[MACE-MPA-0 (machine-learned potential)] In₂FeLa (space group Cmmm): formation energy = -0.19 eV/atom
[PET-OMAD-S (machine-learned potential)] GaIn2As2Sb (space group P3m1): formation energy = -0.13 eV/atom
[revPBE] Sc₂CS (space group P3m1) (remark: doubtful: it includes the strain energy of another functional's geometry): formation energy = -0.89 eV/atom
[PBE] HfGaP₂F (space group P6̄m2): formation energy = -1.00 eV/atom
[LDA] CrMo₇N₈ (space group Pmm2) (remark: doubtful: it includes the strain energy of another functional's geometry): formation energy = -0.85 eV/atom
[r2SCAN] PdPt₂IrSi₄ (space group Pm) (remark: doubtful: it includes the strain energy of another functional's geometry): formation energy = -0.70 eV/atom
[PBE+D3(BJ)] Sn₄S₅Se₃ (space group P3m1): formation energy = -0.46 eV/atom
[PBE] Cd2SeS (space group P63mc) (remark: doubtful: it includes the strain energy of another functional's geometry): formation energy = -0.61 eV/atom
[PBE] InSc₃N₄ (space group Cmmm): formation energy = -1.34 eV/atom
[SCAN] Ni2HgSn (space group P6mm) (remark: doubtful: it includes the strain energy of another functional's geometry): formation energy = -0.07 eV/atom
[PBE+U] Sn₄Mn₃SrO₁₂ (space group Im3̄): formation energy = -2.18 eV/atom
[PBE] Ga₂ScYN₄ (space group R3̄m) (remark: doubtful: it includes the strain energy of another functional's geometry): formation energy = -1.00 eV/atom